r2SCAN+rVV10 gives HfO₂ in the polar orthorhombic Pca2_1 structure with Y replacing 12.5% and Ge replacing 6.25% of the cations, charge-balanced by vacancies on 3.12% of the O sites (stress-free, one quasi-random Hf26Y4Ge2O62 cell, single domain, axis 1 the long one and 3 along the polarization as counted from fluorite) (remark: not checked against measurements) a piezoelectric constant e31 of -0.85 C/m², a piezoelectric constant e32 of -0.96 C/m², a piezoelectric constant e15 of 0.09 C/m² and a piezoelectric constant e24 of 0.68 C/m².